{"compound": "Al1 Ga3 In2 P6", "space_group": "Cm", "method": "GGA-PBEsol", "In–neighbour distance averaged over the 4 closest atoms [Å]": 2.503, "Al–neighbour distance averaged over the 4 closest atoms [Å]": 2.392}
{"compound": "ordered Al0.25In0.75Sb0.875As0.125", "space_group": "Cm", "method": "GGA-PBEsol", "In–neighbour distance averaged over the 4 closest atoms [Å]": 2.795, "Al–neighbour distance averaged over the 4 closest atoms [Å]": 2.660}
{"compound": "Al1 B1 In2 P4", "space_group": "Cm", "method": "GGA-PBEsol", "In–neighbour distance averaged over the 4 closest atoms [Å]": 2.479}
{"compound": "Al3In3S7", "space_group": "Pm", "method": "GGA-PBEsol", "In–neighbour distance averaged over the 4 closest atoms [Å]": 2.714, "Al–neighbour distance averaged over the 4 closest atoms [Å]": 2.397}